O on N's site with added H near the interface of Si3N4 on the polar faces of GaN, 1.4 Å into the GaN from its (0001) gallium-face interface with Si$_3$N$_4$ (interface 1); DFT-HSE06 (remark: one site in one model; its depth differs with its charge; not checked against measurements); binding energy (positive if bound) relative to interstitial H 4.9 Å into the GaN (Fermi level at the VBM of GaN) 0.72 eV; binding energy (positive if bound) relative to interstitial H 4.9 Å into the GaN (Fermi level at mid-gap of GaN) 0.72 eV